Tl2Ni(SeO3)2 in C2/m / r2SCAN+U+rVV10 / principal EFG component V_zz at the Se site -35.4 ×10²¹ V/m² / EFG asymmetry parameter η at the Se site 0.07
Nb2CuSn in P4/mmm / DFT (r2SCAN) / density of electronic states at ε_F 0.42 per eV per atom
PtTi₂Se₆ in C2/m / r2SCAN+rVV10 / enthalpy of formation -0.97 eV per atom
MgAgAu₄ in C2/m / DFT (r2SCAN) / partial DOS of Ag 4d states at E_F per eV and Ag atom 0.045 / partial DOS of Au 5d states at E_F per eV and Au atom 0.071
ScNi₆Sn₆ in P6/mmm / DFT (r2SCAN) / mean Bader atomic volume of scandium 11.8 Å^3 / mean Bader atomic volume of nickel 13.3 Å^3 / mean Bader atomic volume of tin 19.9 Å^3
Mg₃GeTe₄ in I-42m / r2SCAN+rVV10 / hydrostatic pressure coefficient of the energy gap -82.5 meV/GPa / theoretical band-gap deformation potential dE_g/d ln V 3.04 eV / theoretical derivative of the smallest direct gap with respect to ln V 1.93 eV / bulk modulus 36.9 GPa
Sr₂LaTi₂O₇ in Cm / r2SCAN+U / density of electronic states at ε_F 0.058 per eV per atom
ZrRh₃Ge₂ in P6₃/mmc / DFT (r2SCAN) / perceptual lightness L* 72 / colour parameter a* 1 / b* coordinate in CIELAB colour space -4 / CIELAB chroma 4